K2CdCl3F (Immm) / r2SCAN+rVV10 / mh* (∥ b) 0.56 m₀ / effective mass of holes in the a direction 4.1 m₀ / mh* (∥ c) 26 m₀
tetragonal NaBa₂CuO₄ (No. 123) / DFT (r2SCAN) / hole eff. mass (ab plane) 1.5 m₀ / mh* (∥ c) 12 m₀
monoclinic Cr(BF₄)F (No. 15) / r2SCAN+U / hole effective mass mh* at 12° from the (100) normal 15 m₀ / mh* (∥ b) 18 m₀
Al2WO6 (P42/mnm) / DFT (r2SCAN) / hole eff. mass (ab plane) 1.5 m₀ / mh* (∥ c) 2.2 m₀
orthorhombic CuCdPtO₄ (No. 74) / DFT (r2SCAN) / effective mass of holes in the a direction 2.6 m₀ / mh* (∥ c) 2.8 m₀ / mh* (∥ b) 6.0 m₀
monoclinic BaLaSb₂S₆ (No. 14) / r2SCAN+rVV10 / hole mass 6° off the a-axis 1.2 m₀ / mh at 6° to the (001) plane normal 2.5 m₀ / mh* (∥ b) 3.8 m₀
triclinic C₂₆H₄₀P₂ (No. 2) / r2SCAN+rVV10 / hole mass 4° off [1−10] 4.8 m₀ / mh at 11° to the (001) plane normal 14 m₀
monoclinic K₂Y₂PuS₆ (No. 12) / r2SCAN+rVV10 / mh* (∥ b) 0.84 m₀ / hole mass 2° off the a-axis 1.4 m₀ / mh at 2° to the (001) plane normal 11 m₀
triclinic C₄₀H₂₈N₂NiO₆ (No. 2) / r2SCAN+rVV10 / hole mass 10° off [111] 1.4 m₀ / hole mass 7° off [1−11] 5.2 m₀ / hole mass 15° off [10−1] 41 m₀
orthorhombic K₃CuH₄ (No. 59) / DFT (r2SCAN) / effective mass of holes in the a direction 0.83 m₀ / mh* (∥ b) 8.5 m₀ / mh* (∥ c) 14 m₀
rhombohedral SrTcCl₆ (No. 148) / r2SCAN+rVV10 / hole eff. mass (ab plane) 5.2 m₀ / mh* (∥ c) 4.9 m₀
monoclinic C₁₅H₁₃Cl₂N₃O₅ (No. 9) / r2SCAN+rVV10 / mh at 3° to the (001) plane normal 9.3 m₀ / mh* (∥ b) 26 m₀
triclinic KGaTe₃ (No. 1) / r2SCAN+rVV10 / effective mass of holes at 6° to the c-axis 1.1 m₀ / hole effective mass mh* at 6° from the (100) normal 2.4 m₀ / hole effective mass at 7° from the normal to the ac plane 11 m₀
tetragonal Cs₂EuI₄ (No. 139) / r2SCAN+rVV10 / hole eff. mass (ab plane) 21 m₀
triclinic C₈H₁₄N₄OS (No. 2) / r2SCAN+rVV10 / hole mass 3° off the a-axis 4.9 m₀ / hole effective mass at 16° from the normal to the ac plane 24 m₀
rhombohedral Rb₅K₃H₈ (No. 166) / r2SCAN+rVV10 / hole eff. mass (ab plane) 1.5 m₀ / mh* (∥ c) 1.6 m₀